compound, space group, case, theory, remark, result
CH3CH2OH* → CH3CH2O* + H* on Mo(110) precovered with 10.7 CO/nm², -, 1.12 nm² cell, rev-vdW-DF2, this method missed its lab check on clean surfaces' barriers, "activation barrier from the adsorbed reactant 0.47 eV; reverse activation barrier from the separately adsorbed products 1.50 eV; energy of the transition state less that on the clean surface, both relative to the gas 0.67 eV"
cubic elemental silicon (Si), "Fd-3m, no. 227", "interstitial Mo at the perfect screw dislocation, Burgers vector 1/2⟨110⟩, line along ⟨110⟩, core structure: glide set, reconstructed with a double period, one defect per 15.4 Å of line", HSE06 on r2SCAN geometries, not checked against measurements, "most stable charge state (at the core, Fermi level at mid-gap) 0.00 e; most stable charge state (in the bulk, Fermi level at mid-gap) 0.00 e; transition level above the bulk valence band (+1/0, in the bulk) 0.31 eV"
amorphous Ga-Zn oxide (Ga:Zn = 1:5), -, "O atom (neighbours Ga at 1.80 Å (which has 4 O), Ga at 1.82 Å (4 O), Zn at 1.96 Å (4 O)), defect-free, quenched sample 1, 1 eV broadening, energy scale calibrated to ZnO's measured peak", r2SCAN with half a core hole, not checked against measurements; a learned potential made the glass, peak cross-section of the O K-edge absorption (1st of 2 peaks) 1.02 Mb; peak cross-section of the O K-edge absorption (2nd of 2 peaks) 1.58 Mb
amorphous In-Ga oxide (In:Ga = 1:2), -, "O atom (bonded to 3 In and 1 Ga; 3.77 Å from the defect) at interstitial H (charge +1; as a hydroxyl; nearest metals Ga at 2.5 Å, Ga at 2.6 Å, Ga at 2.8 Å, Ga at 2.9 Å and In at 3.1 Å)", HSE06 on r2SCAN geometries, such values missed their lab check; a learned potential made the glass; includes a lasting rearrangement of the glass, quadrupole coupling C_Q of ¹⁷O -1.49 MHz